r2SCAN+rVV10 run on SiMe(OMe)3 adsorbed on α-cristobalite SiO2(101) with 4.9 single silanols per nm², coverage 0.61 × 10¹⁴ cm⁻², molecular state finished: d_min(H···O) for O-H···O hydrogen bonds donated by the surface = 1.72 angstrom, largest change in C–O bond distance upon adsorption = 0.016 angstrom, largest change in Si–O bond distance upon adsorption = 0.014 angstrom